formula, space group, theory, remark, energy of formation [eV per atom]
Zr2HfS3Se3, No. 146, rev-vdW-DF2, -, -1.54
Sn2AuCuCa, No. 1, SOGGA, doubtful: it includes the strain energy of another functional's geometry, -0.43